The reaction [C8H17O3P]H* + Hf(NMe2)4 → [C8H17O3P]Hf(NMe2)3* + HNMe2 (Hf(NMe2)4 = tetrakis(dimethylamido)hafnium) at a full inhibitor layer of octylphosphonic acid (bound by OctPO3H2 + OH* → PC8H18O3* + H2O; 4.1 per nm²) on amorphous SiO2 with 4.1 OH per nm² (1.45 nm² cell) was studied in r²SCAN+rVV10 (remark: one patch of a glass that a learned potential made; the slab has a lower form), where its transition-state Bader charge of the reacting O atom equals -1.55 e, its transition-state Bader charge of the reacting H atom equals 0.49 e, its transition-state Bader charge of the reacting Hf atom equals 2.39 e and its transition-state Bader charge of the reacting N atom equals -1.21 e.
The reaction [C2H5S2]* + Ru(EtCp)2 → EtCp* + [C2H5S2]Ru(EtCp)* (Ru(EtCp)2 = bis(ethylcyclopentadienyl)ruthenium) at a full inhibitor layer of 1,2-ethanedithiol (bound by ethanedithiol → C2H5S2* + ½ H2; 3.4 per nm²), less one molecule per cell, on bare TiN(100) slab (1.78 nm² supercell) was studied in r²SCAN+rVV10 (remark: not checked against measurements; an unconfirmed saddle; other bonds change too; the reference layer relaxed to a lower form), where its transition-state level, with the zero of energy at the separated reactants equals 1.05 eV and its activation barrier relative to the adsorbed state equals 2.30 eV.
The reaction [C4H9S]* + Ru(tmm)(CO)3 → [C4H9S]Ru(tmm)(CO)2* + CO (Ru(tmm)(CO)3 = tricarbonyl(trimethylenemethane)ruthenium) at a full inhibitor layer of butanethiol (bound by BuSH → C4H9S* + ½ H2; 6.1 per nm²), less one molecule per cell, on bare Cu(111) (1.48 nm² cell, gas at 10 Pa) was studied in transition-state theory on rev-vdW-DF2//r²SCAN+rVV10 (remark: not checked against measurements; a higher saddle may lie on the way; from a constrained structure, not a true saddle; with estimated vibrations), where its log10 of the site-normalized net reaction rate in s⁻¹ at 150 °C, with competing channels neglected equals -33.2, its log10 of the site-normalized net reaction rate in s⁻¹ at 250 °C, with competing channels neglected equals -27.1 and its log10 of the site-normalized net reaction rate in s⁻¹ at 350 °C, with competing channels neglected equals -22.9.
(cyclopentadienyl)tris(dimethylamido)hafnium adsorbed on a full inhibitor layer of hexanethiol (bound by HexSH → C6H13S* + ½ H2; 6.1 per nm²) on clean W(110) surface (1.48 nm² supercell) was studied in optB88-vdW//r²SCAN+rVV10 (remark: not checked against measurements), where its E$_{ads}$ of the molecule (negative = bound) equals -0.77 eV.
The reaction Rh(acac)3 → C15H20O6Rh* + H* (by C-H scission; Rh(acac)3 = tris(acetylacetonato)rhodium) at a full inhibitor layer of aniline (bound by aniline → C6H6N* + ½ H2; 1.9 per nm²), less one molecule per cell, on clean Ru(0001) surface (1.57 nm² slab cell, gas phase at 10 Pa) was studied in transition-state theory on r²SCAN+rVV10 (remark: not checked against measurements; assumes that the H is carried off; with estimated vibrations), where its log10 of the site-normalized net reaction rate in s⁻¹ at 150 °C, with competing channels neglected equals 4.1, its log10 of the site-normalized net reaction rate in s⁻¹ at 250 °C, with competing channels neglected equals 4.1 and its log10 of the site-normalized net reaction rate in s⁻¹ at 350 °C, with competing channels neglected equals 4.0.
The reaction O-H* + HfCl4 → O-HfCl3* + HCl at a full inhibitor layer of 1,2,4-triazole (bound by triazole + OH* → C2H2N3* + H2O; 4.2 per nm²) on a-HfO$_2$ (6.7 OH/nm²) (1.19 nm² slab cell, gas phase at 10 Pa) was studied in transition-state theory on optB88-vdW//r²SCAN+rVV10 (remark: not checked against measurements; from a constrained structure, not a true saddle; one patch of a glass that a learned potential made; with estimated vibrations), where its base-10 logarithm of the unimolecular rate constant from the adsorbed state in s⁻¹ at 250 °C equals -11.4.
Within transition-state theory on optB88-vdW//r²SCAN+rVV10, the reaction RuCpEt(CO)2 → Ru(C5H5)Et(CO)* + CO (RuCpEt(CO)2 = dicarbonyl(cyclopentadienyl)(ethyl)ruthenium) on (0001) surface of wurtzite CoO bearing 5.7 bridging OH groups per square nanometre, representing cobalt native oxide (1.40 nm² slab cell, gas phase at 10 Pa) (remark: r2SCAN+rVV10 missed its lab check on sticking probabilities; a higher saddle may lie on the way; this method nearly closes the oxide's gap; with estimated vibrations) is found to have a base-10 logarithm of the unimolecular rate constant from the adsorbed state in s⁻¹ at 250 °C of -2.2.